First-principles data

hybrid DFT (HSE06) gives the (010) surface plane of Ni₂Zr₃Ge₄ (C2/m) (film thickness 6.0 Å) a calculated band gap of 0.0 eV.
DFT (PBEsol) gives the (112̄0) surface plane of ScPt₄Al₃ (R3̄m) (film thickness 4.3 Å) a work function Φ of 4.4 eV.
r2SCAN+D3(BJ) gives BiSb₃Se₄Te₂ (Cm) a cell parameter a of 19.93 Å, a b-axis lattice constant of 4.136 Å, a unit cell dimension c of 7.188 Å, a density ρ of 6.465 g/cc, a mean NN distance of 2.834 Å and an angle β between the conventional lattice vectors a and c of 96.94 °.
BEEF-vdW predicts that the (110) surface plane of Tl₅Br₄I (I4/mmm) (film thickness 13.3 Å) has a calculated smallest direct gap of 2.512 eV.